* Sr2Ir3Ag (R-3m, rhombohedral): PET-OMat-S (machine-learned potential) bulk modulus K 114 GPa
* Ruddlesden-Popper Ba2SnO4, +1% [110] uniaxial strain: HSE computed lowest direct band-gap energy E_dir 4.678 eV
* Mg4PtCu (I422, tetragonal): TM atomic volume 17.8 Å3/atom
* Nb2TaTiSi2 (Immm, orthorhombic): r2SCAN+SOC atomic volume 16.1 Å3/atom